## ordered Bi2Te2.5Se0.5 (No. 12)
HSE06 results
computed least direct gap: 0.38 eV
computed band gap with spin-orbit coupling: 0.00 eV